Compound, Symmetry, Functional, Average volume per atom [Å^3/atom]
orthorhombic InGaAs₂, Pmc2₁, r2SCAN, 25.5